According to PBEsol, La₂Ge₂S (R-3m, rhombohedral) has a resistivity at 300 K of 47.8 μΩ cm.
According to r²SCAN+rVV10, MgBeSbN₃ (P2₁, monoclinic) has a density of 4.79 g/cm³, an energy above competing phases of 133 meV/atom and a cohesive energy of 4.36 eV/atom.
At the r²SCAN+D4 level, alpha-lithium aluminate shows a formation energy of -3.01 eV/atom. Measurements on LiAlO2 (phase not stated) find a formation enthalpy of -284.5 kcal/mol.
According to PBEsol, KRh₂P₂ (I4/mmm, tetragonal) has a resistivity at 300 K of 19.6 μΩ cm.
At the PBEsol level, NbGa₂Al (I-4m2, tetragonal) shows a density of 6.96 g/cm³ and a states at Fermi level of 0.14 per eV per atom.
At the r²SCAN+rVV10 level, Pb2PoSe (R-3m) (remark: without LO-TO splitting) shows a highest zone-center phonon of 112 cm-1.
According to r2SCAN, InGaS₂ (P6₃mc, hexagonal) has a magnetic moment of 0.00 μB/atom.
According to a learned potential, Reuss's bound at 300 K, on a structure that the potential relaxed and DFT didn't, W₃Pt (P2₁/m, monoclinic) has a Reuss bulk modulus at 300 K by a learned potential of 309 GPa.